DFT-r2SCAN gives tetragonal Co₄PtSi₅ (space group P4/m) a density of states within about 0.2 eV of the Fermi level of 0.377 states/eV per atom, a spin polarisation near the Fermi level of -28.61 % and a largest spin moment on one atom of 0.638 μB.
WC gives Ta4Ti5 (space group I4/mmm) a density of states within about 0.2 eV of the Fermi level of 1.907 states/eV per atom.
DFT (LDA) gives monoclinic HfZrSTeSe₂ (space group Pm) (under biaxial strain of -1.5% in the (100) plane) a density of states within about 0.2 eV of the Fermi level of 0.155 states/eV per atom.
DFT-r2SCAN gives hexagonal LaNiCd (space group P6̄2m) (lattice fixed to that of LaNiIn) a density of states within about 0.2 eV of the Fermi level of 0.704 states/eV per atom.
DFT (LDA) gives orthorhombic Cr₂CoB₂ (space group Immm) a density of states within about 0.2 eV of the Fermi level of 0.710 states/eV per atom.
r²SCAN+rVV10 gives tetragonal Ti₂CrMo (space group P4/mmm) a density of states within about 0.2 eV of the Fermi level of 0.907 states/eV per atom, a mean Fermi velocity of 3.718 10⁵ m/s, a spin polarisation near the Fermi level of -15.97 % and a largest spin moment on one atom of 2.817 μB.
DFT-r2SCAN gives orthorhombic Sr₄AuZn₃ (space group Pmm2) a density of states within about 0.2 eV of the Fermi level of 0.744 states/eV per atom, a shear modulus (Hill average) of 11.57 GPa, a Young's modulus (Hill average) of 30.69 GPa, a Poisson's ratio (Hill average) of 0.326, a longitudinal speed of sound in a polycrystal of 2.990 km/s and a transverse speed of sound in a polycrystal of 1.520 km/s.
DFT-r2SCAN predicts that MnCo2Ni4Pt (space group Fmm2) has a density of states within about 0.2 eV of the Fermi level of 0.665 states/eV per atom, a spin polarisation near the Fermi level of -54.56 % and a largest spin moment on one atom of 3.692 μB.
DFT-HSE06 predicts that tetragonal Mn₂Co₄SiGe (space group P4/mmm) has a density of states within about 0.2 eV of the Fermi level of 0.240 states/eV per atom, a spin polarisation near the Fermi level of 36.55 % and a largest spin moment on one atom of 3.570 μB.
DFT-r2SCAN gives hexagonal Hf₆CoGa₂ (space group P6̄2m) (under 4 GPa) a density of states within about 0.2 eV of the Fermi level of 0.987 states/eV per atom.
AM05 predicts that NaCl-type ZnSe (under 2 GPa) has a density of states within about 0.2 eV of the Fermi level of 0.350 states/eV per atom and a mean Fermi velocity of 4.881 10⁵ m/s.
optPBE-vdW predicts that MoPd4Ag (space group Pmmm) (-1.2% biaxial strain in the (010) plane) has a density of states within about 0.2 eV of the Fermi level of 0.627 states/eV per atom, an energy relative to the unstrained cell of 3.006 meV/atom and a mean in-plane stress, positive in tension of -2.591 GPa.
HISS predicts that orthorhombic NdGeSi (space group Cmcm) has a density of states within about 0.2 eV of the Fermi level of 0.340 states/eV per atom, a spin polarisation near the Fermi level of -9.01 % and a largest spin moment on one atom of 3.029 μB.
DFT-PBEsol predicts that monoclinic PdCo₃SiGe₃ (space group Cm) (under biaxial strain of -2.4% in the (100) plane) has a density of states within about 0.2 eV of the Fermi level of 0.490 states/eV per atom, an energy relative to the unstrained cell of 10.43 meV/atom and a mean in-plane stress, positive in tension of -5.471 GPa.
DFT-r2SCAN gives cubic Pt₃Sn (space group Fm3̄m) a density of states within about 0.2 eV of the Fermi level of 0.427 states/eV per atom and a mean Fermi velocity of 8.430 10⁵ m/s.
AM05 predicts that trigonal Co₃Pt₂ (space group P3̄m1) (under biaxial strain of -0.75% in the (0001) plane) has a density of states within about 0.2 eV of the Fermi level of 0.957 states/eV per atom, a spin polarisation near the Fermi level of -38.07 % and a largest spin moment on one atom of 1.819 μB.